Computed values

Compound  Symmetry  Case  Functional  Remark  Ionization potential [eV]  measured
AlInSc3N5  Cm  (010) surface plane, 6.7 Å film  r2SCAN  -  4.19  -
InCu2AlO4  P-3m1  (11-20) surface plane, 7.8 Å film  PW91  -  4.55  -
AlIn2SbAs2  P3m1  (11-20) surface plane, 6.6 Å film  PBE+D3(BJ)  -  5.00  -
ordered Cd0.2Hg0.8Se  I-4m2  (100) surface plane, 4.4 Å film  PBE  -  5.44  -
rhombohedral CrBr3  -  two-dimensional crystal, 1 layer  HSE06  -  7.51  -
InSb  -  (110) surface plane, 9.4 Å film  PBEsol  -  4.52  ionisation energy = 4.77 eV (single crystal, (110) face, photoelectric threshold)
Sc2O3  R-3c  (0001) surface plane, 7.1 Å film  PBEsol  -  8.38  -
Zn2CdMgO4  P3m1  (11-20) surface plane, 5.0 Å film  PBEsol+D3(BJ)  -  5.72  -
Pt4Se5STe2  -  two-dimensional crystal  PBE  doubtful  4.39  -
CaO  -  (110) surface plane, 3.4 Å film  PBE+D3(BJ)  -  3.82  -
ordered Al0.5Ga0.5N  R-3m  (10-10) surface plane, 3.4 Å film  PBE  -  5.14  -
ordered PtSe1.75Te0.25  -  two-dimensional crystal  PBEsol  doubtful  4.96  -
Ga2InSe2S  -  two-dimensional crystal  r2SCAN  -  6.10  -
GeSiN2O  -  (100)-cut slab, about 10 Å thick (on the ordered crystal's own axes), with P for the outermost N  PBE0@PBE  -  6.72  -
ordered InTe0.5Se0.5  -  two-dimensional crystal  r2SCAN  doubtful  5.57  -
BiSbTe3  Cm  two-dimensional crystal, 1 layer  PBE+D3(BJ)  -  5.04  -
InAs  Pa-3  (001) surface plane, 11.1 Å film  r2SCAN  -  5.00  InAs (F-43m): ionisation energy = 5.31 eV (photothreshold)
HfO2  P42/nmc  (100) surface, 21.6 Å film  PW91  -  6.00  -
wurtzite GaAs  P6_3mc  (11-20) surface plane, 6.0 Å film  PBE+D4  -  5.16  GaAs (F-43m): ionisation energy = 5.5 eV (photoemission threshold)
β-TaNO  -  (001) surface plane, 7.7 Å film  PBE  -  6.85  -
SnF4  I4/mmm  two-dimensional crystal, 1 layer  LDA  -  10.93  -
AlGaNP  P3m1  (11-20) surface plane, 5.2 Å film  r2SCAN  -  5.58  -
InP  -  (110) surface plane, 22.8 Å film  PBEsol  -  5.17  ionisation energy = 5.77 eV (single crystal, (110) face, 1x1 surface)
ordered Sc0.75Al0.25N  C2/m  (010) surface plane, 6.2 Å film  PBEsol  -  3.54  -